Calculated properties

BiAuTe (space group P3m1) | r²SCAN+D4 | magnetic moment: 0.00 μB/atom
Cs4BaI6 (space group I4/mmm) | r²SCAN | magnetic moment: 0.00 μB/atom
PbCr2Se4 (space group P2/m) | r²SCAN+rVV10 | magnetic moment: 0.86 μB/atom
Rb2NaZn3P3 (space group P-62m) | rev-vdW-DF2 | magnetic moment: 0.00 μB/atom